Computed values

Task: estimate the TASK result for a vacancy on the Si site near the SiO₂-on-4H-SiC(11̄00) interface (interface 2, 3.8 Å deep in SiC (4H polytype), site with C coordination number 4) (remark: one site in one model; shallow levels aren't counted; the defect moves or rebonds away from this site).
Answer: stable charge with the Fermi level at the VBM of 4H-SiC 2 e and stable charge with the Fermi level at the CBM of 4H-SiC -3 e